Computed values

According to r²SCAN with semicore states, a Ga atom (bonded to 4 O at 1.81 to 1.88 Å) in amorphous InGaZnO4 of low density (4.75 g/cm³) (defect-free, quenched sample 5) (remark: such values missed their lab check; a learned potential made the glass) has a gallium-71 quadrupolar coupling C_Q of 18.5 MHz.